When the aqueous cleavage of the Al-N bond of Al(OH)2(H2O)-NHAl(OH)2(H2O) (a cluster model of AlN) by NH3 (3 further explicit waters, etchant at 1 mol/L, a path on which the metal first binds the new group) is calculated with PBE0-D3(BJ)/SMD//B3LYP-D4 (remark: this method missed its lab check; the metal has fewer neighbors than in many solids, so may react far more easily than its film; the metal may hold too few waters; ωB97M-V's barriers on metals are below measured ones; forms with a further bridge, which can be much lower, were left out), the ΔG‡ at 25 °C (maximum rise in G from the reactants or any prior minimum) is 68.6 kJ mol⁻¹ and the lg(k/s⁻¹) per bond from Eyring theory at 25 °C and c(etchant) = 1 mol/L is 0.8.